Simulation summary

At the r2SCAN level, SrLu$_2$Se$_4$ (space group #227) shows a static dielectric constant of 11.9.

According to PBEsol, Cs$_2$KNaOI$_2$ (space group #71) (+2.4% biaxial strain in the (001) plane) has a static dielectric constant of 11.6.

According to r2SCAN, La$_2$ZnHfO$_6$ (space group #148) (on the lattice of La2ZnPtO6) has a static dielectric constant of 42.9.

At the PBEsol level, SrB$_2$PtO$_6$ (space group #148) (at 2 GPa) shows a static dielectric constant of 8.6.

According to r2SCAN, RbKMgH4 (space group I4mm) (at 15 GPa) has a static dielectric constant of 5.7.

According to PBEsol, Cs$_2$LiTlCl$_6$ (space group #225) (+1.5% biaxial strain in the (001) plane) has a static dielectric constant of 20.5.

According to r2SCAN, Cs2AgAs (space group Cmcm) (+4.5% biaxial strain in the (001) plane) has a static dielectric constant of 12.4.

At the r2SCAN level, TlPF6 (space group R-3m) shows a static dielectric constant of 8.4.

At the PBEsol level, Sr2ZnCdO2Se2 (space group Cm) shows a static dielectric constant of 11.1.

At the PBEsol level, ordered Ba$_{1.5}$Sr$_{1.5}$BPO$_3$ (space group #187) shows a static dielectric constant of 14.7.

According to r2SCAN, CsGaTe$_2$ (space group #15) has a static dielectric constant of 9.3.

At the PBEsol level, wolframite-type magnesium molybdate (at 4 GPa) shows a static dielectric constant of 14.5. In experiments on MgMoO4 (C2/m) at ambient pressure, the static permittivity is 7.07 (ceramic, microwave frequency).

According to r2SCAN, BaSr$_2$H$_3$O$_3$Br$_3$ (space group #146) has a static dielectric constant of 8.1.

At the r2SCAN+D3(BJ)-ATM level, LaZrTaO6 (space group P-31c) shows a static dielectric constant of 25.3.

According to r2SCAN+D3(BJ)-ATM, wurtzite MgSe (space group P63mc) has a static dielectric constant of 6.7.

At the PBEsol level, KNbTe$_2$ (space group #194) (remark: doubtful) shows a static dielectric constant of 14.9.